compound; space group; theory; 3p orbital population per S atom (occupied states); VBM-referenced center of mass of the occupied S 3p partial DOS [eV]
MgBeS2; I-42d; DFT-r2SCAN; 5.0; -1.92